Compound, Case, Functional, Remark, Result
gaseous CF2, name: difluorocarbene, ωB97M-V without VV10//ωB97X-D3(BJ), -, dipole moment 0.57 D; mean static electronic polarizability 2.49 Å³
clean TiN(100) surface, "ordered monolayer of the thiol C11H24OS (R-SH → RS* + ½ H2, R = 11-hydroxyundecyl), molecular coverage 3.74 nm⁻², 1 per periodic cell", optB88-vdW on rev-vdW-DF2 geometries, not checked against measurements; noisy by about 0.05 eV, work function of the uncoated surface 3.20 eV
gas-phase dissociation ZnMe(SH)⁺ → ZnMe⁺ + SH, -, ωB97M-V//ωB97X-D3(BJ), not checked against measurements, dissociation energy at 0 K 1.64 eV
aqueous half-reaction [Sb(OH)5(H2O)] + 2 H⁺ + 2 e⁻ ⇌ [Sb(OH)3] + 3 H2O, -, DLPNO-CCSD(T)/CBS//B3LYP-D4 plus ωB97M-V/SMD solvation with no outer waters, the same calculation in ωB97M-V/SMD missed its lab check; the method's mean absolute error on like measurements is 0.29 V, standard reduction potential vs SHE 0.82 V